o-HfO$_2$ (space group Pca2$_1$), Ta atom occupying a Hf lattice site paired with H in an interstitial position, in its lowest form at each charge by DD-r2SCAN (remark: the supercell may bias an open shell's anisotropy; not checked against measurements) → lowest principal value of the defect elastic dipole, q = -1, Fermi energy at the valence-band maximum (expansion positive) -2.0 eV, intermediate principal value of the elastic dipole tensor (positive = expansive) for charge state -1, Fermi level at the VBM 0.7 eV, largest principal value of the elastic dipole tensor in charge state -1 with the Fermi level at the VBM (positive for lattice expansion) 11.4 eV
θ-Al$_2$O$_3$ (space group C2/m), Hf atom occupying an Al lattice site paired with a N atom occupying an O lattice site, in its lowest form at each charge by HSE06 (remark: not checked against measurements) → algebraically smallest eigenvalue of P$_{ij}$, the elastic dipole tensor, in the 0 charge state (positive if the crystal expands) 14.3 eV, intermediate eigenvalue of the elastic dipole tensor in charge state 0 (positive for lattice expansion) 17.1 eV, largest eigenvalue of the defect force-dipole tensor at charge 0 (positive when the defect expands the lattice) 18.0 eV
Si, substitutional Ga dopant paired with Ni in an interstitial position, in its lowest form at each charge by DD-r2SCAN → lowest principal value of the defect elastic dipole, q = -1, Fermi energy at the valence-band maximum (expansion positive) 3.2 eV, intermediate principal value of the elastic dipole tensor (positive = expansive) for charge state -1, Fermi level at the VBM 3.2 eV, largest principal value of the elastic dipole tensor in charge state -1 with the Fermi level at the VBM (positive for lattice expansion) 5.0 eV
HfSiO$_4$ (space group I4$_1$/amd), N atom occupying an O lattice site paired with an O-site vacancy, in the lowest form on its migration path by HSE06 (remark: a rival form or path lies close; not checked against measurements) → lowest principal value of the defect elastic dipole, q = -1, Fermi energy at the valence-band maximum (expansion positive) -3.4 eV, intermediate principal value of the elastic dipole tensor (positive = expansive) for charge state -1, Fermi level at the VBM 0.1 eV, largest principal value of the elastic dipole tensor in charge state -1 with the Fermi level at the VBM (positive for lattice expansion) 0.3 eV
4H-SiC (space group P63mc), O on C's site next to Sc on Si's site, in its lowest form at each charge by r2SCAN (remark: not checked against measurements) → algebraically smallest eigenvalue of P$_{ij}$, the elastic dipole tensor, in the 0 charge state (positive if the crystal expands) 7.6 eV, intermediate eigenvalue of the elastic dipole tensor in charge state 0 (positive for lattice expansion) 10.2 eV, largest eigenvalue of the defect force-dipole tensor at charge 0 (positive when the defect expands the lattice) 24.2 eV